Computed values

[r²SCAN] BaPd₅Ge₂ (Immm): Ba-5d N(EF) per eV per Ba atom = 0.56, Pd-4d N(EF) per eV per Pd atom = 0.27, Ge-4s N(EF) per eV per Ge atom = 0.033, Ge-4p N(EF) per eV per Ge atom = 0.63
[r²SCAN] SrMg₂AuGa (I4mm): Sr-4d N(EF) per eV per Sr atom = 0.82, Au-5d N(EF) per eV per Au atom = 0.067, Ga-4s N(EF) per eV per Ga atom = 0.041, Ga-4p N(EF) per eV per Ga atom = 1.18